DFT results

| formula | theory | remark | log10 of the backward rate constant in s⁻¹ (300 °C, per site at unit coverages) |
|---|---|---|---|
| *MoF<sub>6</sub> + *H → *MoF<sub>5</sub> + *HF on Mo(321) | harmonic transition-state theory on rev-vdW-DF2 | this method missed its lab check on barriers; only an estimate, as no saddle converged; a reactant or product has no intact minimum | 3.1 |